Computed values

We ran r²SCAN on the (112) surface of Ca2AgGa7 [P-4m2] and found that its work function Φ is 4.00 eV.
When the (001) HfRhGe surface [Pnma, No. 62] is calculated with r²SCAN, the work function Φ is 4.48 eV.
When the (0001) surface of AuZn3 [P63/mmc] is calculated with r²SCAN, the work function Φ is 4.64 eV.
When the (103) tetragonal dimanganese boride surface is calculated with r²SCAN, the work function Φ is 4.51 eV.
When the (112) KSrBi2 surface [P4/mmm, No. 123] is calculated with r²SCAN, the work function Φ is 3.24 eV.
We ran r²SCAN on the (11-21) MoAlGe surface [P3_212, No. 153] and found that its work function Φ is 4.49 eV.
When the (110) CoNiGa2 surface [P4/mmm, No. 123] is calculated with r²SCAN, the work function Φ is 4.84 eV.
When the (10-14) MoCoP2 surface [P6_3/mmc, No. 194] (spin-unpolarized) is calculated with GGA-PBEsol, the work function Φ is 5.02 eV.
We ran r²SCAN on the (213) Nb3Mo2Ru surface [P4/mmm, No. 123] and found that its work function Φ is 3.88 eV.
We ran r²SCAN on the (10-10) Hf3Ru3SiAs2 surface [P-62m, No. 189] and found that its work function Φ is 3.91 eV.
When the (0001) shandite Ni3Sn2S2 surface (spin-unpolarized) is calculated with r²SCAN, the work function Φ is 4.71 eV.
We ran r²SCAN+rVV10 on the (210) half-Heusler YbNiBi surface and found that its work function Φ is 3.75 eV.
We ran r²SCAN on the (10-14) Sc2InS surface [R-3m, No. 166] and found that its work function Φ is 3.41 eV.
We ran r²SCAN on the (013) surface of Hf3Os [Immm] and found that its work function Φ is 3.75 eV.
We ran r²SCAN on the (10-1) NaSr2Pd surface [C2/m, No. 12] and found that its work function Φ is 2.44 eV.
When the (010) ScZr2Bi surface [Cmcm, No. 63] is calculated with r²SCAN, the work function Φ is 2.95 eV.